Simulation summary

Compound, Case, Theory, Remark, 0 K bond dissociation energy [eV]
gas-phase dissociation Al(NEt2) → Al + NEt2, -, r2SCAN-D4//ωB97X-D3(BJ), not checked against measurements, 3.48
gas-phase IrF5 fragmenting into IrF4 and atomic fluorine, -, CCSD(T)//ωB97X-D3(BJ), "not checked against measurements; includes a large, rough spin-orbit shift", 1.85
gas-phase dissociation NiCl2(thf) → NiCl2 + THF, thf: tetrahydrofuran, ωB97M-V//ωB97X-D3(BJ), not checked against measurements, 1.06
gas-phase AlClI fragmenting into AlI and atomic chlorine, -, B2GP-PLYP-D3(BJ)//ωB97X-D3(BJ), not checked against measurements, 3.06
gas-phase dissociation GeH2(thf) → GeH(thf) + H, thf: tetrahydrofuran, r2SCAN-D4//ωB97X-D3(BJ), not checked against measurements, 2.94
gas-phase AlCl2(AsH3) fragmenting into AlCl(AsH3) and atomic chlorine, -, ωB97M-V//ωB97X-D3(BJ), not checked against measurements, 3.13
gas-phase TaF5 fragmenting into TaF4 and atomic fluorine, -, B2GP-PLYP-D3(BJ)//ωB97X-D3(BJ), not checked against measurements, 6.02
bond scission in a free MoF5(SH) molecule to form MoF5 and SH, -, B2GP-PLYP-D3(BJ)//ωB97X-D3(BJ), not checked against measurements, 1.47
fragmentation of ZnH into zinc and hydrogen atoms in the vapor phase, -, PBE0-D3(BJ)//ωB97X-D3(BJ), not checked against measurements, 0.91
gas-phase GaH2(NH2) fragmenting into GaH(NH2) and atomic hydrogen, -, ωB97M-V//ωB97X-D3(BJ), not checked against measurements, 3.47
gas-phase dissociation SnMe3I → SnMe3 + I, -, ωB97M-V//ωB97X-D3(BJ), not checked against measurements, 2.99
bond scission in a free MoO2(OH)2 molecule to form MoO2(OH) and OH, -, B2GP-PLYP-D3(BJ)//ωB97X-D3(BJ), not checked against measurements, 4.69
the gas-phase dissociation TeCl(OiPr) → Te(OiPr) + Cl, -, ωB97M-V//ωB97X-D3(BJ), not checked against measurements, 2.72
the gas-phase dissociation WO(OH)2 → WO(OH) + OH, -, r2SCAN-D4//ωB97X-D3(BJ), not checked against measurements, 5.18
bond scission in a free La(NH2)2 molecule to form La(NH2) and NH2, -, ωB97M-V//ωB97X-D3(BJ), not checked against measurements, 3.79
gas-phase dissociation MoCpH(CO) → MoCpH + CO, -, B2GP-PLYP-D3(BJ)//ωB97X-D3(BJ), not checked against measurements; a ground state's spin is unsure, 2.03
the gas-phase dissociation HCNH → HCN + H, parent molecule: iminomethyl radical, B2GP-PLYP-D3(BJ)//ωB97X-D3(BJ), not checked against measurements, 0.70
gas-phase dissociation BEtCl2 → BCl2 + C2H5, -, ωB97M-V//ωB97X-D3(BJ), not checked against measurements, 4.47
the gas-phase dissociation GaMe(NH3) → GaMe + NH3, -, B2GP-PLYP-D3(BJ)//ωB97X-D3(BJ), not checked against measurements, 0.31
the gas-phase dissociation Cu(dmap)2 → Cu(dmap) + dmap, dmap: 1-dimethylamino-2-propoxo, ωB97M-V//ωB97X-D3(BJ), not checked against measurements, 3.70
the gas-phase dissociation Ga(tBu)2 → Ga(tBu) + tBu, -, B2GP-PLYP-D3(BJ)//ωB97X-D3(BJ), not checked against measurements, 1.02
gas-phase dissociation AlMe(NHtBu) → Al(NHtBu) + CH3, -, r2SCAN-D4//ωB97X-D3(BJ), not checked against measurements, 1.79
gas-phase MoF4Cl2 fragmenting into MoF4Cl and atomic chlorine, -, r2SCAN-D4//ωB97X-D3(BJ), not checked against measurements, 2.28
gas-phase dissociation GeH3(iPr) → GeH3 + iPr, -, CCSD(T)//ωB97X-D3(BJ), not checked against measurements, 3.08
the gas-phase dissociation allyl → CH2CHCH + H, parent molecule: allyl radical, B2GP-PLYP-D3(BJ)//ωB97X-D3(BJ), not checked against measurements, 4.60
gas-phase dissociation SnMe2F → SnMeF + CH3, -, B2GP-PLYP-D3(BJ)//ωB97X-D3(BJ), not checked against measurements, 1.23
gas-phase dissociation AlH(NHMe) → Al(NHMe) + H, -, r2SCAN-D4//ωB97X-D3(BJ), not checked against measurements, 2.02
the gas-phase dissociation MeCH=NH → CH3CNH + H, parent molecule: ethanimine, r2SCAN-D4//ωB97X-D3(BJ), not checked against measurements, 3.84
gas-phase dissociation CuCp(C2Me2) → CuCp + MeC≡CMe, C2Me2: 2-butyne, PBE0-D3(BJ)//ωB97X-D3(BJ), not checked against measurements, 1.75
gas-phase dissociation PdCp(allyl) → Pd(allyl) + Cp, -, B2GP-PLYP-D3(BJ)//ωB97X-D3(BJ), not checked against measurements, 3.47
gas-phase dissociation GeMe3(NHMe) → GeMe2(NHMe) + CH3, -, PBE0-D3(BJ)//ωB97X-D3(BJ), not checked against measurements, 3.19
gas-phase dissociation Pt(MeCp)Me → PtMe + MeCp, -, r2SCAN-D4//ωB97X-D3(BJ), not checked against measurements; a ground state's spin is unsure, 2.58